First-principles data

| compound | symmetry | system | method | remark | result |
|---|---|---|---|---|---|
| nickel monoaluminide (NiAl) | Pm-3m | Co dopant on an Al site (CoAl) | optB86b-vdW on r2SCAN geometries | not checked against measurements | solution energy (against bulk Co and bulk Al) 1.73 eV |
| ditungsten carbide (W2C) | P-31m | Ru interstitial (Ru_i) | PBEsol on r2SCAN geometries | not checked against measurements | solution energy (against bulk Ru) 5.04 eV |